First-principles data

Calculations on the reaction Si-O + NH3 → Si-NH2 + H-O of one molecule with one Si-O bond in non-crystalline Zn<sub>2</sub>SiO<sub>4</sub> (mean over 3 typical bonds) with r²SCAN on r²SCAN+rVV10 geometries (remark: the same calculation in r2SCAN+rVV10 missed its lab check on reaction energies; a learned potential made the glass; the search is unsure in glasses with a metal; at some sites the attacked bond doesn't fully break) yield a reaction energy (from the free gas and the empty glass, negative if favourable) of 1.62 eV.
With r²SCAN+rVV10, we obtain for the reaction Mg-O + HF → Mg-F + H-O of one molecule with one Mg-O bond in non-crystalline MgAl<sub>2</sub>O<sub>4</sub> (at one 2.12 Å bond picked for a low product, with the attacked Mg bonded to 5 O, and the leaving O to 1 Al and 3 Mg at angles of 83°, 88° and 128° to the bond) (remark: this method missed its lab check on reaction energies; a learned potential made the glass; other bonds change too; the search is unsure in glasses with a metal; the molecule falls apart with no barrier; the attacked bond doesn't fully break; includes a lasting rearrangement of the glass) a reaction energy (from the free gas and the empty glass, negative if favourable) of -1.93 eV.
Calculations on the reaction Si-O + HBr → Si-Br + H-O of one molecule with one Si-O bond in fluorine-doped silicate glass (SiOF) with 7 at% F (Si<sub>36</sub>F<sub>8</sub>O<sub>68</sub> supercell) (at one 1.63 Å bond picked for a low product, with the attacked Si bonded to 4 O, and the leaving O to 2 Si at an angle of 128° to the bond) with r²SCAN+rVV10 (remark: this method missed its lab check on reaction energies; the glass is a bond-switching model) yield a reaction energy (from the free gas and the empty glass, negative if favourable) of -0.20 eV.
With RPBE//r²SCAN+rVV10, we obtain for the etch step (*Si)SnF3 → *SiF + SnF2(g) (SnF2 leaving; once the site has reacted with 2 F2; Sn in place of the reacting Si atom) on Si(100)(2×1) with two F atoms per dimer (one on each Si) (1.18 nm² cell) (remark: not checked against measurements; may include the relief of strain in an etched pit) a reaction energy (to the adsorbed products, before desorption) of -1.26 eV.
With rev-vdW-DF2, we obtain for the surface step MoOCl<sub>4</sub>* + SiI<sub>3</sub>* → MoOCl<sub>3</sub>* + SiClI<sub>3</sub>* on the silicon-terminated (110) face of Mo<sub>5</sub>Si<sub>3</sub> (remark: this method puts whole depositions too far uphill; a bond is so stretched that an adsorbate may be little more than its pieces) a reaction energy (each species adsorbed separately) of -0.87 eV.
With rev-vdW-DF2, we obtain for the dissociation HfF* → Hf* + F* on Hf/N-terminated HfN(100) (remark: this method puts whole depositions too far uphill) a reaction energy (each species adsorbed separately) of 0.57 eV.
Calculations on H transfer from adsorbed CCHCHCHCC to the Si/Ti-terminated C54-TiSi<sub>2</sub>(131) surface (unit cell with a < b < c) to give CCCHCHCC* and H* with RPBE//rev-vdW-DF2 (remark: not checked against measurements) yield a reaction energy (each species adsorbed separately) of 0.36 eV.
Calculations on the surface step Al(CH<sub>3</sub>)<sub>2</sub>Cl* + NiCl<sub>2</sub>* → Al(CH<sub>3</sub>)<sub>2</sub>Cl<sub>2</sub>* + NiCl* on the aluminum-terminated (10-11) face of Ni<sub>2</sub>Al<sub>3</sub> with optB88-vdW//rev-vdW-DF2 (remark: this method puts whole depositions too far uphill) yield a reaction energy (each species adsorbed separately) of 0.01 eV.
Calculations on the surface reaction cyclo[CH<sub>2</sub>CH<sub>2</sub>CHCHCH<sub>2</sub>CHCHCH](ads) → cyclo[CCH<sub>2</sub>CH<sub>2</sub>CHCHCHCH<sub>2</sub>CH](ads) + H(ads) on Ir(100) with rev-vdW-DF2 (remark: not checked against measurements) yield a reaction energy (each species adsorbed separately) of -0.13 eV.
With RPBE//rev-vdW-DF2, we obtain for the reaction Co(PF3)3* → Co(PF3)2* + PF3* on Co/Si-terminated CoSi2(110) (remark: this method puts whole depositions too far uphill) a reaction energy (each species adsorbed separately) of -0.44 eV.
Calculations on the reaction O-H* + O-GeCl3* → (O)2GeCl2* + HCl (later ligand exchange; following O-H* + GeCl4 → O-GeCl3* + HCl; the grafted Ge is bonded to one O of the surface) on non-crystalline SiO<sub>2</sub> with 4.1 surface OH per nm² (1.45 nm² cell) with r²SCAN+rVV10 (remark: not checked against measurements; one patch of a glass that a learned potential made) yield a reaction energy (to the separated products) of 0.71 eV, a reaction energy (to the separated products, at the best site found) of 0.58 eV, a reaction energy (to the adsorbed products, before desorption) of 0.43 eV and a desorption energy of the gaseous product of 0.28 eV.
With rev-vdW-DF2, we obtain for H<sub>2</sub>O<sub>2</sub>* dissociation to OOH* + H* on O/Mo(110) with 10.7 O atoms/nm² (1.12 nm² cell) (remark: not checked against measurements; an adsorbed state may be short-lived; the layer rearranges into a lower form than its reference; a bond is so stretched that an adsorbate may be little more than its pieces; a pose with a barely broken bond is lower; includes a transfer of charge that depends on the cell, and is probably overstated; the layer has a lower arrangement that the search missed) a reaction energy (each species adsorbed separately) of -1.16 eV.
Calculations on the reaction CuCl* + H* → Cu* + HCl* on Al/Cu-terminated θ-CuAl2(101) with r²SCAN+rVV10//rev-vdW-DF2 (remark: this method puts whole depositions too far uphill) yield a reaction energy (each species adsorbed separately) of 1.69 eV.
Calculations on the ligand transfer F* + SnCl4 → Cl* + SnFCl3, which hands Cl to a top Zr atom (originally bonded to 5 F and 3 O) on ZrO<sub>2</sub>(-111) (monoclinic, fluorinated surface, 18.0 F/nm²) (1.33 nm² cell) with HSE06-D3(BJ)//r²SCAN+rVV10 (remark: not checked against measurements; the ligand ends on another atom; the starting site has a lower form; the surface is metastable, as it has a lower form) yield a reaction energy (from the most strongly bound state found to the separated products) of 1.40 eV.
With r²SCAN+rVV10, we obtain for the reaction Ta-O + HBr → Ta-Br + H-O of one molecule with one Ta-O bond in non-crystalline Ta<sub>2</sub>O<sub>5</sub> (at one 1.9 Å bond picked as typical, with the attacked Ta bonded to 6 O, and the leaving O to 3 Ta at angles of 125° and 140° to the bond) (remark: this method missed its lab check on reaction energies; a learned potential made the glass; other bonds change too; the search is unsure in glasses with a metal; the molecule splits at another bond first; the attacked bond doesn't fully break) a reaction energy (from the free gas and the empty glass, negative if favourable) of 2.23 eV.
With RPBE//rev-vdW-DF2, we obtain for the CH<sub>3</sub>CHC* → CH<sub>2</sub>CHC* + H* step on a η2-CuAl(001) slab with Al/Cu termination, Miller indices referred to axes b < c < a (remark: not checked against measurements) a reaction energy (each species adsorbed separately) of 0.62 eV.
With r²SCAN+rVV10, we obtain for the reaction SiH2Cl* → SiHCl* + H* (decomposition of an adsorbed fragment; the group's H moves to a surface Si atom that is three or more bonds from its site, and its Si atom bonds to a surface Si atom that is two bonds from its site) at the two atoms of one dimer (Si-SiH2Cl and Si-Cl) on otherwise clean Si(001)-2×1 with one P atom in the nearest like top site not bonded to the site (2.36 nm² cell) (remark: not checked against measurements; a bare dimer is flat rather than buckled in some state; the reference surface relaxed to a lower form) a reaction energy of -0.60 eV.
Calculations on the fragmentation SiCl<sub>3</sub>N(CH<sub>3</sub>)<sub>2</sub>(a) → N(CH<sub>3</sub>)<sub>2</sub>(a) + SiCl<sub>3</sub>(a) on (210)-oriented HfSi with silicon termination (axis convention b < c < a) with RPBE//rev-vdW-DF2 (remark: not checked against measurements) yield a reaction energy (each species adsorbed separately) of -1.24 eV.
With r²SCAN+rVV10//rev-vdW-DF2, we obtain for the reaction Ni(tmeda)Cl* + Al(CH3)3Cl* → Ni(tmeda)(CH3)Cl* + Al(CH3)2Cl* on Ni(111) (tmeda: tetramethylethylenediamine) (remark: this method puts whole depositions too far uphill; a bond is so stretched that an adsorbate may be little more than its pieces; a pose with a barely broken bond is lower) a reaction energy (each species adsorbed separately) of 0.71 eV.
Calculations on the etch step (*Ge)3GeBr + Br(g) → (*Ge)2GeBr2 + *Ge• (Br• breaking the Ge-Ge back bond) on Ge(111) covered by 1 ML H (one per top Ge atom) (1.25 nm² cell) with RPBE//r²SCAN+rVV10 (remark: not checked against measurements; its electronic state is in doubt; without the halogen atom's spin-orbit coupling) yield a reaction energy (from the separated reactants to the product) of -0.20 eV.
With RPBE//r²SCAN+rVV10, we obtain for the reaction O-AlMe(OiPr)* + OH → O-Al(OH)(OiPr)* + Me (ligand's substitution by a radical; following O-H* + AlMe2(OiPr) → O-AlMe(OiPr)* + CH4; the grafted Al is bonded to one O and one OH of the surface) on hydroxylated α-Al<sub>2</sub>O<sub>3</sub>(0001) surface (15.3 bridging OH nm⁻²) (1.37 nm² cell) (remark: not checked against measurements) a reaction energy (from the separated reactants to the separated products) of -2.01 eV, a reaction energy (from the separated reactants to the adsorbed products, before desorption) of -2.00 eV and a desorption energy of the gaseous product of -0.02 eV.
Calculations on the transfer of CH<sub>3</sub>N(CH<sub>2</sub>)CH<sub>2</sub>CH<sub>2</sub>N(CH<sub>3</sub>)CH<sub>3</sub> from adsorbed Ni(CH<sub>3</sub>N(CH<sub>2</sub>)CH<sub>2</sub>CH<sub>2</sub>N(CH<sub>3</sub>)CH<sub>3</sub>) onto the Al-terminated NiAl(100) surface leaving Ni as an adatom with r²SCAN+rVV10//rev-vdW-DF2 (remark: this method puts whole depositions too far uphill) yield a reaction energy (each species adsorbed separately) of 0.51 eV.
With HSE06-D3(BJ)//r²SCAN+rVV10, we obtain for the ligand transfer F* + Ga(NMe2)3 → NMe2* + GaF(NMe2)2, which hands NMe2 to a top Zn atom (originally bonded to 4 F and 1 O) on F-terminated wurtzite ZnO(10-10) with 11.9 F/nm² (1.34 nm² cell) (remark: not checked against measurements; its electronic state is in doubt; the path was followed in a higher electronic state; the surface is metastable, as it has a lower form) a reaction energy (from the separated reactants to the adsorbed products, before desorption) of -0.94 eV and a desorption energy of the gaseous product of 0.24 eV.
Calculations on the reaction cyclo[CH(O)CHCHCHCH]* → (Cp)* + O* on Rh(111) precovered with 9.9 O per nm² (1.01 nm² cell) with optB88-vdW//rev-vdW-DF2 (remark: not checked against measurements; the layer rearranges into a higher form than its reference, and a lower one may exist; the search may have missed a lower arrangement of the layer) yield a reaction energy (each species adsorbed separately) of -0.36 eV.